Computed values

| Compound | Symmetry | System | Method | Remark | Defect formation energy [eV] |
|---|---|---|---|---|---|
| ordered Ge0.125Si0.875 | R3m | neutral Si vacancy (V_Si) (site 7 of 14), 48-atom host supercell, Ge-rich regime | PBEsol | doubtful: a label or description may not fit the structure that was computed | 2.6 |
| Sn2BaF5I | Pmma | neutral F vacancy (V_F) (site 2 of 3), relative to the pure elements, supercell of 36 atoms | HSE06 | doubtful: it includes the strain energy of another functional's geometry | 5.1 |
| TaRu5Al4 | P-1 | neutral Al-on-Ru antisite (next to 6 Al, 6 Ru and 2 Ta), 30-atom cell, from the pure elements | rev-vdW-DF2 | doubtful: it includes the strain energy of another functional's geometry | 0.7 |
| InPtCoHf | R3m | neutral In vacancy (V_In), relative to the pure elements, supercell of 32 atoms | PET-OMat-S (machine-learned potential) | - | 2.1 |
| AlGa6Y | P4/mmm | neutral C in an interstitial position (C_i), relative to the pure elements, supercell of 64 atoms | r2SCAN-L | doubtful: it includes the strain energy of another functional's geometry | 1.5 |
| ordered In0.75Ga0.125Al0.125N | Pm | neutral N vacancy (V_N) (site 6 of 8), relative to the pure elements, supercell of 32 atoms | PBEsol | - | 1.4 |
| Sn2PtSc6 | P31m | neutral native Pt interstitial (Pt_i), relative to the pure elements, supercell of 27 atoms | r2SCAN+SOC | doubtful: it includes the strain energy of another functional's geometry | -0.7 |
| MgRuAs | P-62m | neutral Ru vacancy, 54-atom cell, from the pure elements | HSE06 | doubtful: it includes the strain energy of another functional's geometry | 1.5 |
| ordered WS0.5Se1.5 | Pmm2 | neutral S vacancy (V_S), relative to the pure elements, supercell of 24 atoms | r2SCAN+rVV10 | - | 3.8 |
| AlAgLa4 | P4/mmm | neutral Ag antisite on the La site (Ag_La) (next to 4 Ag, 1 Al and 9 La), relative to the pure elements, supercell of 24 atoms | HSE06 | doubtful: it includes the strain energy of another functional's geometry | -0.4 |
| CdHgZnTe3 | P3m1 | neutral Te vacancy (site 1 of 6), 36-atom cell, from the pure elements | PET-MAD-S 1.6 (machine-learned potential) | - | 2.1 |
| Al2Ga3Sr3 | P21/m | neutral Ga vacancy (V_Ga) (9-fold site), relative to the pure elements, supercell of 32 atoms | HSE06 | doubtful: it includes the strain energy of another functional's geometry | 1.4 |
| Ga2Cu5Au | I4/mmm | neutral Ga antisite on the Cu site (Ga_Cu) (next to 8 Cu and 4 Ga), relative to the pure elements, supercell of 32 atoms | PET-OMAD-S (machine-learned potential) | - | 0.0 |
| ordered YZn2Ga0.5Al1.5 | P-4m2 | neutral Y vacancy (V_Y), relative to the pure elements, supercell of 30 atoms | optB88-vdW | doubtful: it includes the strain energy of another functional's geometry | 3.4 |
| Mn3Cs2Te4 | Ibam | neutral Cs vacancy (V_Cs), relative to the pure elements, supercell of 36 atoms | r²SCAN | not the ground state | 2.8 |
| Sr4Sb3 | I-43d | neutral Sb vacancy (V_Sb), 28-atom host supercell, Sr-rich regime | LDA | - | -1.6 |